DFT results

Within PET-OMAD-S (machine-learned potential), tetragonal Ta2AgAl5 (P4/mmm) is found to have a shear modulus (VRH average) of 73.04 GPa, a Hill-averaged Young's modulus of 185.5 GPa, an elastic modulus C11 of 209.1 GPa, an elastic modulus C12 of 131.3 GPa, an elastic modulus C13 of 80.01 GPa and an elastic modulus C33 of 213.2 GPa.

tetragonal CdZnS2 (P-4m2) was studied in PET-OMAD-S (machine-learned potential), where its shear modulus (VRH average) equals 24.41 GPa, its Hill-averaged Young's modulus equals 65.32 GPa, its elastic modulus C11 equals 105.9 GPa, its elastic modulus C12 equals 35.91 GPa, its elastic modulus C13 equals 58.13 GPa and its elastic modulus C33 equals 89.83 GPa.